DFT results

We ran r2SCAN meta-GGA on an O atom (bonded to 3 Ga; 2.30 Å from the defect) at interstitial H (charge +1; as a hydroxyl; nearest metals Ga at 2.3 Å, Ga at 2.3 Å, Ga at 2.5 Å, Ga at 3.3 Å and Ga at 3.3 Å) in amorphous Ga-Zn-O with Ga:Zn = 5:1 (remark: not checked against measurements; a learned potential made the glass; without the cell's charged background, about 0.2 eV higher per unit of positive charge; with the core hole its sign may differ) and found that its initial-state O 1s binding-energy shift (relative to its element's mean in the defect-free film) is 0.01 eV and its initial-state O 1s binding-energy shift (relative to the same atom without the defect) is 0.16 eV.